Calculated properties

According to harmonic transition-state theory on optB88-vdW//rev-vdW-DF2, H elimination from adsorbed cyclo[CH<sub>2</sub>CH<sub>2</sub>CH<sub>2</sub>CH<sub>2</sub>CHCH] to adsorbed cyclo[CH<sub>2</sub>CH<sub>2</sub>CH<sub>2</sub>CHCHCH] plus adsorbed H on the Al-terminated Al<sub>3</sub>Ti(110) surface (remark: the same calculation in rev-vdW-DF2 missed its lab check on barriers) has a log10(k<sub>1</sub>/s⁻¹), forward step, T = 200 °C of 1.8, a log10(k<sub>1</sub>/s⁻¹), forward step, T = 300 °C of 3.6, a log10(k<sub>1</sub>/s⁻¹), forward step, T = 400 °C of 4.9 and a log10 γ at 300 °C, γ = reaction probability per gas-surface collision of -7.2.

Experimentally, Ga2Au (Fm-3m) has an electron–phonon coupling constant of 0.442 (fluorite, single crystal, by McMillan's formula, from measured Tc, assuming mu* = 0.1). At the GGA-PBEsol level, fluorite-type Ga<sub>2</sub>Au (remark: not checked against measurements) shows a λ<sub>ep</sub> of 0.521, a transport electron-phonon coupling constant λ<sub>tr</sub> of 0.479 and an ω<sub>log</sub> of 8.91 meV.

At the harmonic transition-state theory on optB88-vdW//rev-vdW-DF2 level, the H<sub>2</sub>* + O* → OH* + H* step on the Al-terminated (100) facet of RuAl (remark: the same calculation in rev-vdW-DF2 missed its lab check on barriers) shows a log₁₀(k<sub>1</sub>/s⁻¹), forward step, per site with θ = 1 for each adsorbed reactant, T = 200 °C of 6.5, a log₁₀(k<sub>1</sub>/s⁻¹), forward step, per site with θ = 1 for each adsorbed reactant, T = 300 °C of 7.0, a log₁₀(k<sub>1</sub>/s⁻¹), forward step, per site with θ = 1 for each adsorbed reactant, T = 400 °C of 7.3 and a log10 of the reverse rate constant in s⁻¹ at 300 °C, per site at unit coverages of 7.7.

According to BEEF-vdW on rev-vdW-DF2 geometries, an ordered monolayer of the phosphonic acid C8H19O3P (R-PO(OH)2 → RPO3H* + ½ H2, R = octyl) on bare Co(0001) surface (molecules packed at 3.17 per nm², 1 to a cell) (remark: not checked against measurements) has a reaction energy per molecule relative to the uncoated surface and gas-phase molecules (negative = favorable) of -1.62 eV and a substrate workfunction (WF) before SAM deposition of 5.13 eV.